InAl2NP2 (space group P3m1), at 16 GPa by WC → calculated band gap 0.3 eV
ordered GaAs0.8Sb0.2 (space group R3m), external pressure of 6 GPa by BEEF-vdW → calculated band gap 0.0 eV
ordered Ga0.25Sc0.25In0.5N (space group Cm) by hybrid DFT (HSE06) → calculated smallest direct gap 2.726 eV
GaAlInBP4 (space group Pm) by MS0 → energy of formation -0.3 eV/atom
Sc5AlN6 (space group Pmmm) by SevenNet-0 (machine-learned potential) → bulk modulus 202 GPa
Hf3NbGa2N2 (space group P3m1) by DFT (PBEsol) (remark: without LO-TO splitting) → top optical phonon 563 cm-1
orthorhombic silicon disulfide, uniaxial strain ∥ [010]: -2.25%, transverse dimensions constant by DD-PBE0 → calculated band gap 4.4 eV
V4SiTe8 (space group F-43m) by DFT (PBEsol) → energy of formation -0.3 eV/atom